A vacancy on the O sublattice neighboring a vacancy on the O sublattice (VO–VO) in hafnium(IV) oxide (HfO₂) in Pca2₁, no. 29 (charge +1, spin 1/2, on the O site with 3 Hf at a mean 2.10 Å and the O site with 4 Hf at a mean 2.18 Å, about C1 symmetry, nucleus: Hf with 5 O at 2.03 to 2.22 Å, 3.85 Å from the atom with the most spin) was studied in HSE06 hybrid DFT (remark: hardly checked against measurements for such a metal; the electron may be partly the host's own; the orbital term is left out, and may be large; the isotropic part lacks core polarization), where its isotropic ¹⁷⁷Hf hyperfine coupling a equals 28.0 MHz and its axial ¹⁷⁷Hf hyperfine coupling b (A∥ = a + 2b) equals 7.76 MHz.

The reaction Ir* + 2 Hhfac(g) → Ir(hfac)2(g) + H2(g) at the added Ir atom (originally bonded to 3 Ir) on Ir(111) surface with an adatom (1.59 nm² cell) was studied in rev-vdW-DF2//r2SCAN+rVV10 (remark: not checked against measurements; its electronic state is in doubt), where its overall reaction energy per atom removed equals 0.54 eV.

Within RPBE-D3//r2SCAN+rVV10, Sn(NMe2)4 adsorbed on bare monoclinic ZrO2(-111) (coverage 0.75 per nm², intact) (remark: not checked against measurements) is found to have an adsorption energy (negative if bound) of -2.63 eV.

Within GGA-PBEsol, monoclinic (P21/c) ZrO2 with La on 3.12% of the cation sites and F on 1.56% of the anion sites (stress-free, one quasi-random Zr31LaO63F cell) (remark: not checked against measurements) is found to have an energy relative to the polar Pca21 phase of -44.9 meV per formula unit.